Calculated properties

Within PBEsol, an isolated Pd adatom at the B-type step (triangular microfacet) on Pt(111) is found to have an energy at the step's foot relative to the terrace of -0.716 eV.